DFT results

LAK + Landauer transport gives the Sn impurity in the Σ = 7 (0001) twist grain boundary of hcp ruthenium (sitting substitutionally on Ru positions, solute excess counted as 0.75 solute atoms per nm²) (remark: the same calculation in r2SCAN missed its lab check on pure metals' clean boundaries; may not be converged) a specific resistance added to the clean boundary's of 0.061 fΩ m², a specific resistance of 0.695 fΩ m², a mean electron reflection probability of 54.0 % and a Landauer conductance per area of 0.7781 ×10¹⁵ S/m².